DFT results

* Er2OsAl3 (P6_3/mmc, hexagonal), partner: Mg(0001), face: (0 0 1): PBEsol PBEsol work of adhesion Wad of the interface with Mg(0001) 1.94 J m-2, wetting ratio with the magnesium (0001) surface calculated using the PBEsol functional 1.542